{"compound": "Ni2Fe5Mn", "space_group": "P42/mmc", "method": "PBEsol", "volume per atom [Å3/atom]": 11}
{"compound": "Sn2LuLa2", "space_group": "Immm", "system": "in the La2ScSn2 lattice", "method": "PBEsol", "density of states within about 0.2 eV of the Fermi energy [states/eV per atom]": 0.892, "G_Hill [GPa]": 37.39, "modulus of elasticity (Hill average) [GPa]": 94.51, "Poisson's ratio (Voigt–Reuss–Hill average)": 0.264, "longitudinal sound speed in the polycrystalline material [km s⁻¹]": 3.870, "transverse elastic wave velocity in the polycrystal [km s⁻¹]": 2.192}